First-principles data

4H-SiC, nitrogen at an interstitial site neighboring oxygen at an interstitial site, 4H polytype, charge +2, spin 1/2, about Cs symmetry, nucleus: C with 4 Si at 1.77 to 1.91 Å, 2.78 Å from the atom with the most spin, mean of 2 alike | PBEsol on HSE06 geometries | isotropic ¹³C hyperfine coupling a 18.2 MHz | axial ¹³C hyperfine coupling b (A∥ = a + 2b) 2.63 MHz | net spin on the atom (in its Voronoi cell) 0.026 electrons
cubic diamond (C), substitutional copper atom, charge -1, spin 1, about C2v symmetry, nucleus: C with 4 C at 1.53 to 1.55 Å, 3.93 Å from the atom with the most spin, mean of 2 alike | HSE06 | isotropic ¹³C hyperfine coupling a 13.5 MHz | axial ¹³C hyperfine coupling b (A∥ = a + 2b) 1.87 MHz | net spin on the atom (in its Voronoi cell) 0.028 electrons | net s spin on the atom (in its PAW sphere) 0.004 electrons | net p spin on the atom (in its PAW sphere) 0.017 electrons